Calculated properties

compound & system & theory & remark & result \\
\hline
the reaction Ir(hfac)(CO)2* → Ir(CO)2* + hfac* on Ir(211) precovered with 5.5 H per nm² & 1.82 nm² cell, hfac: hexafluoroacetylacetonate & rev-vdW-DF2 & this method missed its lab check on clean surfaces' barriers & activation barrier from the adsorbed reactant 0.27 eV; energy of the transition state relative to the gas-phase reactant -2.62 eV; energy of the transition state less that on the clean surface, both relative to the gas 1.28 eV \\
AlH$_{3}$(N(CH$_{3}$)$_{3}$)* → AlH$_{2}$(N(CH$_{3}$)$_{3}$)* + H* on Mo(110) precovered with 5.3 I per nm² & A = 1.12 nm² & rev-vdW-DF2 & this method missed its lab check on clean surfaces' barriers; it may split as it lands & activation barrier from the adsorbed reactant 0.25 eV \\
the reaction Ru(EtCp)(dmpd)* → Ru(CH3C(CH)CHC(CH2)CH3)(EtCp)* + H* on Ru(10-15) precovered with 1.2 dmpd per nm² & 1.69 nm² cell, dmpd: 2,4-dimethylpentadienyl & RPBE//rev-vdW-DF2 & the reactant is unbound in this method, so this means little & activation barrier from the adsorbed reactant 0.18 eV \\
splitting of surface-bound HI into hydrogen and iodine adatoms on the (111) face of rhodium already carrying 3.0 PF$_{3}$ per square nanometer & A = 1.01 nm² & RPBE//rev-vdW-DF2 & the saddle is mainly another motion than the bond's breaking; the top lies below the separated reactants or products & activation barrier from the adsorbed reactant -0.05 eV; reverse activation barrier from the separately adsorbed products 1.72 eV \\